1. atomic Ni adlayer on Al-terminated NiAl(100), 1.0 nm² of surface per periodic cell: rev-vdW-DF2 (remark: not checked against measurements; the program warned about an electronic state) mean formation energy per adsorbate (4.0 per nm², against Ni(s)) -0.39 eV, mean formation energy per adsorbate (6.0 per nm², against Ni(s)) -0.36 eV, mean formation energy per adsorbate (8.0 per nm², against Ni(s)) -0.32 eV, mean formation energy per adsorbate (20.1 per nm², against Ni(s)) -0.05 eV
2. adlayer of RhCp on Rh(100), 1.82 nm² of surface per periodic cell: r2SCAN+rVV10//rev-vdW-DF2 (remark: not checked against measurements) mean formation energy per adsorbate (0.6 per nm², against Rh(s), CH4(g) and H2(g)) 4.83 eV, mean formation energy per adsorbate (1.1 per nm², against Rh(s), CH4(g) and H2(g)) 4.91 eV, mean formation energy per adsorbate (1.7 per nm², against Rh(s), CH4(g) and H2(g)) 4.83 eV, mean formation energy per adsorbate (2.8 per nm², against Rh(s), CH4(g) and H2(g)) 4.98 eV, mean formation energy per adsorbate (3.3 per nm², against Rh(s), CH4(g) and H2(g)) 5.01 eV, mean formation energy per adsorbate (3.9 per nm², against Rh(s), CH4(g) and H2(g)) 5.16 eV
3. CN adlayer on Al-terminated tetragonal D0₂₃ ZrAl3(110), 1.47 nm² of surface per periodic cell: RPBE//rev-vdW-DF2 (remark: not checked against measurements; the surface itself rearranges; may be far too high, as forms that rebuild the surface were set aside) mean formation energy per adsorbate (9.5 per nm², against CH4(g), NH3(g) and H2(g)) 2.85 eV
4. adsorbed layer of CH3O on Al-terminated Ni2Al3(10-11), 1.21 nm² of surface per periodic cell: rev-vdW-DF2 (remark: not checked against measurements; the surface itself rearranges; at best metastable in rev-vdW-DF2; the program warned about an electronic state; may be far too high, as forms that rebuild the surface were set aside) mean formation energy per adsorbate (12.4 per nm², against CH4(g), H2O(g) and H2(g)) 0.19 eV